First-principles data

With LDA, we obtain for a neutral Br interstitial in MoOBr4 (I4) (30-atom cell) (remark: doubtful: the run may have ended in a false, metastable or unconverged electronic or spin state) a total magnetic moment per cell of 0.000 μB and a largest atomic spin magnetic moment of 0.002 μB.